Calculated properties

[MACE-MPA-0+D3(BJ) (machine-learned potential)] SrMgTi2N4 in P4mm: formation energy from the elements = -1.3 eV atom⁻¹
[PET-OMat-S (machine-learned potential)] MgHg2S3 in Cm: average volume per atom = 26 Å³/atom
[PBEsol] AuCd2AlTe4 in I-42m: K0 = 48 GPa
[r2SCAN] Rh4AuMg3 in I41/amd, pressure: 10 GPa: length of lattice vector a = 6.111 Å, length of lattice vector c = 12.06 Å, density ρ = 10.05 g cm⁻³, average nearest-neighbor distance ⟨dNN⟩ = 2.608 Å, shortest Au–neighbor distance in the first coordination shell = 2.686 Å, maximum first-shell bond length around gold = 3.057 Å
[PET-MAD-S 1.6+D3(BJ) (machine-learned potential)] CClN in R3m: elastic stiffness c44 = 1.18 GPa, Poisson's ratio (Voigt–Reuss–Hill average) = 0.324
[r2SCAN+D3(BJ)] ScSeCl in Pmmn: arithmetic mean of the Voigt and Reuss shear moduli = 19.88 GPa, modulus of elasticity (Hill average) = 49.58 GPa, Poisson's ratio (Voigt–Reuss–Hill average) = 0.247
[PBEsol] Co8Pt in I4/mmm, uniaxial [110] strain of +1%: length of lattice vector a = 7.508 Å, length of lattice vector c = 3.514 Å, density ρ = 11.18 g cm⁻³, average nearest-neighbor distance ⟨dNN⟩ = 2.417 Å, shortest Pt–neighbor distance in the first coordination shell = 2.539 Å, maximum first-shell bond length around platinum = 2.553 Å
[PBEsol] Pb3SnSeTe2S in Pmm2, +0.8% isotropic strain within the (001) plane (remark: doubtful: the gap is so narrow that the bands may be crossed or inverted): calculated Eg = 0.0 eV
[LDA] IrCoNiSi6 in Imm2 (remark: doubtful: it includes the strain energy of another functional's geometry): formation energy from the elements = -0.6 eV atom⁻¹
[optB88-vdW] TaSi2 in Pnma, constrained to the MoSi2 lattice: DOS within ~0.4 eV of EF = 0.475 states/eV per atom
[rMS-RPBEl] Sr5Bi2OTe in P4/mmm: calculated direct gap Eg,dir = 1.002 eV
[rVV10] CCl3F3Si in C2/m, pressure: 2 GPa: me* = 1.86 m₀